Calculations on NaSbF$_6$ in #148 with DFT (PBEsol) (remark: without LO-TO splitting) yield a highest phonon wavenumber at q = 0 (without LO–TO splitting) of 641 1/cm.